With r2SCAN+rVV10, we obtain for BaFe$_2$Cu$_4$As$_2$ (P4/mmm) (remark: the magnetic order is undecided) a magnetization M of 0.00 μB/atom.